First-principles data

[DFT (PBE)] BaO₅PbS [Cm] (remark: doubtful): mean distance from Ba to its 3 nearest neighbours = 2.681 Å
[DFT (PBEsol)] Zr2SiGeO8 [C2], neutral Ge-on-Zr antisite (site 2 of 2), 24-atom cell, from the pure elements (remark: doubtful: it relaxed to a cell whose proportions differ from the given one's by over 8%): formation energy = 7.47 eV
[RPBE] ZrNbC2 [R-3m], neutral C vacancy, 28-atom cell: density of states within about 0.4 eV of the Fermi level = 0.281 states/eV per atom
[r2SCAN+rVV10] Co₂Fe₃Ni [P3̄m1]: net magnetic moment = 2.27 μB/atom
[DFT (r2SCAN)] CdHgSe₃Zn (112̄0) [P3m1], 10.5 Å slab: ionization energy = 5.77 eV
[DFT (r2SCAN)] tetragonal scheelite bismuth vanadate (001), 5.8 Å slab: surface energy = 0.41 J/m2
[rev-vdW-DF2] SnMoS4 [P-6m2], neutral S-on-Sn antisite, under +2.4% of biaxial strain in the (0001) plane, 24-atom cell: mean outward shift of the defect site's first shell of neighbours = -0.047 Å, largest shift of a host atom = 0.051 Å
[DFT (PBE)] Pb₆S₅Se [P2/m]: formation energy = -0.56 eV/atom